DFT results

Nb<sub>2</sub>TiRe [P2/m, monoclinic], +2.4% biaxial strain in the (001) plane by DFT (PBEsol) (remark: without LO-TO splitting) -> highest Γ-point phonon frequency 258 1/cm
ZnSiN<sub>2</sub> [R-3m, rhombohedral] by DFT (PBEsol) -> directional harmonic mean hole mass ⟨1/m<sub>h</sub>*⟩⁻¹ 0.666 mₑ, G<sub>Hill</sub> 126.8 GPa, Hill-averaged Young's modulus 325.5 GPa, elastic stiffness coefficient c<sub>11</sub> 544.1 GPa, elastic stiffness coefficient c<sub>12</sub> 132.0 GPa
Mg<sub>3</sub>ZnO<sub>4</sub> [P3m1, trigonal] by DFT-LDA (remark: without LO-TO splitting) -> highest Γ-point phonon frequency 659 1/cm
Cs<sub>2</sub>AgSbCl<sub>6</sub> double perovskite, +3% biaxial strain in the (001) plane by DFT (PBEsol) -> density 3.846 g/cc, ⟨d<sub>NN</sub>⟩ 2.837 Å, d<sub>min</sub>(Cl–first shell) 2.529 Å, d<sub>max</sub> from Cl to its first coordination shell 2.781 Å, out-of-plane strain normal to (001) -2.289 %
BiScO<sub>3</sub> [P3m1, trigonal] by DFT-LDA -> E<sub>f</sub> -2.57 eV/atom
TaWCSi [R3m] by DFT (PBE) -> E<sub>f</sub> -0.15 eV/atom
CuAu-I ordered InGaAs<sub>2</sub> [P-4m2, tetragonal] by HSEsol -> calculated bandgap energy 0.28 eV; vs experiment: Ga0.5In0.5As (alloy, F-43m): band gap = 0.72 eV (polycrystal, 300 K, direct, n = 5e16 to 2.5e18 cm-3, photoconductivity)
SrPbAsI [Pmm2, orthorhombic] by rev-vdW-DF2 -> cell volume per atom 47.3 Å3/atom
ZnV<sub>2</sub>O<sub>6</sub> [C2, monoclinic], +0.75% biaxial strain in the (001) plane by DFT (PBEsol) (remark: doubtful) -> directional harmonic mean hole mass ⟨1/m<sub>h</sub>*⟩⁻¹ 2.507 mₑ
SrSnO<sub>3</sub> [R-3m, rhombohedral], on the lattice of SrTiO3 by hybrid DFT (HSE06) -> calculated bandgap energy 5.03 eV; vs experiment: unstrained SrSnO3 (perovskite, Pnma): optical gap = 4.06 eV
IrCu<sub>3</sub> [Cmmm, orthorhombic], at 12 GPa by DFT (PBEsol) -> density of states within about 0.2 eV of the Fermi energy 0.523 states/eV per atom, average Fermi velocity 5.273 10⁵ m/s
In2SbBi [P4mm], at 6 GPa by r2SCAN+D3(BJ) -> cell volume per atom 26.2 Å3/atom
h-BN [P6<sub>3</sub>/mmc, hexagonal], -2.4% uniaxial strain along [11-20], other dimensions held by GFN1-xTB (tight binding) (remark: doubtful) -> directional harmonic mean hole mass ⟨1/m<sub>h</sub>*⟩⁻¹ 1.223 mₑ
HgZn<sub>2</sub>O<sub>3</sub> [R3, rhombohedral], +2.4% biaxial strain in the (0001) plane by DFT (PBEsol) -> cell volume per atom 13.8 Å3/atom
MgCdSn<sub>2</sub>O<sub>6</sub> [R3, rhombohedral], +1% biaxial strain in the (0001) plane, other dimensions held by PBEsol+D3 -> directional harmonic mean hole mass ⟨1/m<sub>h</sub>*⟩⁻¹ 2.209 mₑ
Li<sub>2</sub>BiNbO<sub>6</sub> [Fm-3m, cubic] by DFT (r2SCAN) -> calculated bandgap energy 1.44 eV